Calculated properties

formula, space group, case, theory, remark, result
InCu2Sr2Si, "P4mm, no. 99", -, r2SCAN+SOC, -, DOS near EF (about ±0.2 eV) 0.466 states/eV per atom
MoRh2Al3, P4/mmm, -, HSE06, -, DOS near EF (about ±0.2 eV) 0.390 states/eV per atom; G_VRH 86.23 GPa; polycrystalline Young's modulus (Hill) 226.9 GPa; elastic stiffness coefficient c11 306.2 GPa; elastic stiffness coefficient c12 181.5 GPa; elastic stiffness coefficient c13 143.3 GPa
In4AsSb3, "P3m1, no. 156", -, PBEsol, -, DOS near EF (about ±0.2 eV) 0.044 states/eV per atom
V2TiSiC4, "P3m1, no. 156", -, BEEF-vdW, -, DOS near EF (about ±0.2 eV) 0.397 states/eV per atom
TiReSSe3, P3m1, -, PBEsol, -, DOS near EF (about ±0.2 eV) 0.728 states/eV per atom; spin polarization near the Fermi level 24.14 %; max. atomic spin moment ms 0.267 μB
Cr2Ti, "Fd-3m, no. 227", strained +2.25% in shear between [001] and [110], HSE12, -, DOS near EF (about ±0.2 eV) 0.288 states/eV per atom; total energy per atom referenced to zero strain 2.032 meV/atom; tangential stress 2.294 GPa
PbNb5, "Cmmm, no. 65", -, LDA, -, DOS near EF (about ±0.2 eV) 0.846 states/eV per atom
Mn4ZnS2Te3, "R3m, no. 160", -, LDA, -, DOS near EF (about ±0.2 eV) 0.752 states/eV per atom; spin polarization near the Fermi level -28.47 %; max. atomic spin moment ms 4.032 μB
In5Ge, "Cmmm, no. 65", -, r2SCAN, -, "DOS near EF (about ±0.2 eV) 0.453 states/eV per atom; free-carrier plasma energy averaged over all directions 8.275 eV; bulk resistivity × MFP, directional mean 9.116 10⁻¹⁶ Ω m²"
B19 IrW, -, -, LDA, -, DOS near EF (about ±0.2 eV) 0.618 states/eV per atom; Fermi-surface average of vF 5.856 10⁵ m/s
NiMn3, "Pm-3m, no. 221", -, PBEsol, doubtful, DOS near EF (about ±0.2 eV) 1.340 states/eV per atom; Fermi-surface average of vF 2.698 10⁵ m/s; G_VRH 161.5 GPa; polycrystalline Young's modulus (Hill) 410.4 GPa; elastic stiffness coefficient c11 432.7 GPa; elastic stiffness coefficient c12 230.7 GPa
In3B2As5, "I-4m2, no. 119", -, r2SCAN, -, DOS near EF (about ±0.2 eV) 0.043 states/eV per atom
InScSb2Te6, "R3m, no. 160", using the ScBiSb2Te6 cell parameters, rVV10, -, DOS near EF (about ±0.2 eV) 0.251 states/eV per atom
CoRuZrSc, "P4mm, no. 99", +2.4% isotropic strain within the (100) plane, PBEsol, -, DOS near EF (about ±0.2 eV) 0.449 states/eV per atom; Fermi-surface average of vF 3.284 10⁵ m/s; total energy per atom referenced to zero strain 18.27 meV/atom; mean in-plane stress σ∥ (positive = tensile) 7.307 GPa
PtCaAs, "P-6m2, no. 187", using the LaPtAs cell parameters, BLYP, -, DOS near EF (about ±0.2 eV) 0.489 states/eV per atom; Fermi-surface average of vF 5.730 10⁵ m/s
RhAg4, I4/m, +1.2% uniaxial strain along [001], MS0, -, DOS near EF (about ±0.2 eV) 0.489 states/eV per atom; total energy per atom referenced to zero strain 0.533 meV/atom; σ_uniaxial (tensile > 0) 0.998 GPa
Pb3Ge5, Pmm2, on the lattice of Sn3Ge5, OFR2, -, DOS near EF (about ±0.2 eV) 0.137 states/eV per atom
CuIrLa2C, "P4/mmm, no. 123", -, HISS, -, DOS near EF (about ±0.2 eV) 0.276 states/eV per atom
MoV2C2, R-3m, -, PBEsol, -, DOS near EF (about ±0.2 eV) 0.748 states/eV per atom; G_VRH 139.6 GPa; polycrystalline Young's modulus (Hill) 354.5 GPa; elastic stiffness coefficient c11 488.9 GPa; elastic stiffness coefficient c12 127.2 GPa; elastic stiffness coefficient c13 162.1 GPa
η-Ti3N2, -, -, OFR2, -, DOS near EF (about ±0.2 eV) 0.443 states/eV per atom
RuO2, P42/mnm, +1.12% shear strain between [100] and [001], HSE06, -, DOS near EF (about ±0.2 eV) 0.193 states/eV per atom
PtMo4, "R-3m, no. 166", -, PBEsol, -, DOS near EF (about ±0.2 eV) 0.819 states/eV per atom; G_VRH 101.4 GPa; polycrystalline Young's modulus (Hill) 270.8 GPa; elastic stiffness coefficient c11 425.6 GPa; elastic stiffness coefficient c12 245.1 GPa; elastic stiffness coefficient c13 162.0 GPa
ScGe, Cmcm, -, r2SCAN, -, "DOS near EF (about ±0.2 eV) 0.470 states/eV per atom; Fermi-surface average of vF 4.775 10⁵ m/s; free-carrier plasma energy averaged over all directions 3.961 eV; bulk resistivity × MFP, directional mean 16.03 10⁻¹⁶ Ω m²"
AuPd2, "Immm, no. 71", -, HSE06, -, DOS near EF (about ±0.2 eV) 0.904 states/eV per atom; Fermi-surface average of vF 3.722 10⁵ m/s